Computed values

Crystal; Space group; System; Theory; Result
S1 Sn1; Imm2; -2.4% (010) biaxial strain; rev-vdW-DF2; "highest Γ-point phonon frequency of the simulation cell 103.3 cm⁻¹; total energy per atom referenced to zero strain 14.52 meV atom⁻¹; average in-plane stress (tensile positive) -4.163 GPa"
Sr2ZrSnO6; P4/mbm; -; GGA-PBE; "highest Γ-point phonon frequency of the simulation cell 764.5 cm⁻¹; energy relative to the ordered I4/m structure 8.828 meV atom⁻¹"
O1 Zn1; R-3m; same cell size and shape as NiO; PBEsol+U; highest Γ-point phonon frequency of the simulation cell 555.1 cm⁻¹
Hf3 O8 Zr1; P-1; -; GGA-PBE; "highest Γ-point phonon frequency of the simulation cell 691.5 cm⁻¹; energy relative to the ordered I-42m structure -0.111 meV atom⁻¹"
Cu; -; -; EAM (force field); highest Γ-point phonon frequency of the simulation cell 278.2 cm⁻¹
Na1 Nb1 O2; P-6m2; -; SevenNet-0 (machine-learned potential); "highest Γ-point phonon frequency of the simulation cell 596.7 cm⁻¹; energy relative to the ordered P63/mmc structure 535.6 meV atom⁻¹"
CsCl-type MnZn; -; -1.6% (001) biaxial strain; MACE-MPA-0 (machine-learned potential); "highest Γ-point phonon frequency of the simulation cell 226.7 cm⁻¹; total energy per atom referenced to zero strain -0.271 meV atom⁻¹; average in-plane stress (tensile positive) 0.345 GPa"
Ge1 O1; Pbcm; -; rev-vdW-DF2; highest Γ-point phonon frequency of the simulation cell 516.5 cm⁻¹
As2 Cu3 I2 Ta1; Imm2; -; PET-OMat-S (machine-learned potential); "highest Γ-point phonon frequency of the simulation cell 248.4 cm⁻¹; energy relative to the ordered Cmm2 structure 191.0 meV atom⁻¹"
N2 Nb1 V1; Ama2; -; MACE-MPA-0 (machine-learned potential); "highest Γ-point phonon frequency of the simulation cell 638.1 cm⁻¹; energy relative to the ordered P-6m2 structure 28.99 meV atom⁻¹"
Ge1 Se4 Sn3; Imma; -; LDA; highest Γ-point phonon frequency of the simulation cell 149.8 cm⁻¹
BaPbSn2O6; P42/mcm; -; SevenNet-0 (machine-learned potential); "highest Γ-point phonon frequency of the simulation cell 705.5 cm⁻¹; energy relative to the ordered I-42m structure 8.442 meV atom⁻¹"
A7 Sb; -; -; r²SCAN; highest Γ-point phonon frequency of the simulation cell 160.0 cm⁻¹
Mo1 N2 Ta1; P3m1; -; PET-OMAD-S (machine-learned potential); highest Γ-point phonon frequency of the simulation cell 614.1 cm⁻¹
Fe; I4/mmm; -3.6% biaxial strain in (110), no Poisson relaxation; PET-OMat-S (machine-learned potential); highest Γ-point phonon frequency of the simulation cell 310.3 cm⁻¹
Ga1 Se1 Te1 Tl1; P4/mbm; -; MACE-MPA-0 (machine-learned potential); "highest Γ-point phonon frequency of the simulation cell 230.4 cm⁻¹; energy relative to the ordered Fmmm structure -8.105 meV atom⁻¹"
Mg2TiSiO6; R-3; R-3 order with 100% unlike pairs; GGA-PBEsol; "highest Γ-point phonon frequency of the simulation cell 811.0 cm⁻¹; energy relative to the ordered R3 structure 9.340 meV atom⁻¹"
Ge2 O8 Si1 Sn1; Pmm2; -; MACE-MPA-0 (machine-learned potential); "highest Γ-point phonon frequency of the simulation cell 829.2 cm⁻¹; energy relative to the ordered Imm2 structure 1.218 meV atom⁻¹"
MgO; P4/mmm; -; rVV10; highest Γ-point phonon frequency of the simulation cell 636.0 cm⁻¹
WCo; Pm-3m; on the lattice of TaCo; PET-OMat-S (machine-learned potential); highest Γ-point phonon frequency of the simulation cell 97.38 cm⁻¹
Cd1 N4; C2/m; -; PET-MAD-S 1.6 (machine-learned potential); highest Γ-point phonon frequency of the simulation cell 1339 cm⁻¹
Cl6 K1 Nb1; I-4m2; -; PBE+D3(BJ); "highest Γ-point phonon frequency of the simulation cell 361.9 cm⁻¹; energy relative to the P21 phase 4.54 meV atom⁻¹"
Hf1 O4 Si1; F-43m; -; GGA-PBE; highest Γ-point phonon frequency of the simulation cell 1107 cm⁻¹
Pb4 S1 Se1 Te2; C2; -; PET-OMat-S (machine-learned potential); "highest Γ-point phonon frequency of the simulation cell 177.1 cm⁻¹; energy relative to the ordered Pmm2 structure 5.171 meV atom⁻¹"